DFT results

Y3Mg2AgAu2In (Amm2) was studied in r²SCAN, where its G equals 31.5 GPa, its tensile modulus equals 83.1 GPa, its transverse contraction ratio equals 0.32, its ρ equals 7.53 g/cc, its bulk modulus (K) equals 77.2 GPa and its universal anisotropy equals 1.0. NiSn4 (Ccce) was studied in r²SCAN, where its G equals 27.3 GPa, its tensile modulus equals 71.2 GPa, its transverse contraction ratio equals 0.30, its ρ equals 7.76 g/cc, its bulk modulus (K) equals 58.2 GPa and its universal anisotropy equals 0.45.